DFT results

Within HSE06, La₂(CN₂)₃ (#167) is found to have a calculated least direct gap of 5.00 eV.
the (100) CsTeF₅ surface (#57) was studied in r²SCAN+rVV10, where its surface energy equals 0.20 J/m2.
Within r²SCAN, Zr6Cu7Zn16 (Fm-3m) (face: (1 1 1)) is found to have a surface energy of the lowest termination of (111) of 1.41 J/m² and a work function of the lowest termination of (111) of 4.26 eV.
Ba₈Sb₄H₂O (#139) was studied in r²SCAN+rVV10, where its shear modulus equals 23 GPa and its Young's modulus equals 56 GPa.
Pd8Se (I4/mmm) was studied in r²SCAN (remark: with most of the surface rearranged), where its elongation of the equilibrium shape equals 1.01, its mean surface energy of the equilibrium shape equals 1.16 J/m², its formation energy of a 5 nm particle equals 0.115 eV per atom, its sphericity of the equilibrium shape equals 0.96 and its share of the equilibrium shape on {001} equals 0.3 %.
Ca16ScAl23O52 (I-4) was studied in r²SCAN, where its magnetic moment equals 0.00 μB/atom.
Within RPA, on RPBE's structures, the (001) NiRu₅Al₆ surface (#71) is found to have an adsorption energy of H in the RPA of -0.67 eV.
Within HSEsol, Al₃₂GeSi₁₅Te₁₆ (#81) is found to have a formation energy of -0.20 eV/atom.
Sc₂Hf₃BN₄ (#12) was studied in r²SCAN, where its density equals 9.60 g/cm³, its energy above competing phases equals 69 meV/atom, its cohesive energy equals 7.05 eV/atom and its states at Fermi level equals 0.15 per eV per atom.
Within r²SCAN, Ag2InGaSe4 (I-4) is found to have a volume of 26.4 Å³/atom.
Within r²SCAN, ZrSnF₆ (#148) is found to have a density of 3.23 g/cm³, an energy above competing phases of 80 meV/atom and a cohesive energy of 5.11 eV/atom. Measurements on ZrSnF6 (phase not stated) find a density of 4.21 g/cm³ (298 K).
V3SiN (Cmcm) was studied in r²SCAN+rVV10, where its shear modulus equals 122 GPa and its Young's modulus equals 314 GPa.
ThTa₂O₇ (#74) was studied in G0W0 with the Bethe-Salpeter equation (from r²SCAN) (remark: estimated for the indirect exciton, with the direct one at 4.78 eV), where its calculated optical gap by G0W0 and the Bethe-Salpeter equation equals 4.41 eV.
the (102) Dy₂SbSe surface (#59) was studied in r²SCAN+rVV10, where its work function equals 3.21 eV.
Within r²SCAN+rVV10, Tl9HoTe6 (I4/m) is found to have a volume of 32.4 Å³/atom.
Within r²SCAN, the (10-1) surface of Ba16Cu31InO32 (C2/m) (remark: perhaps lowered by a distortion) is found to have a surface energy of 0.74 J/m2.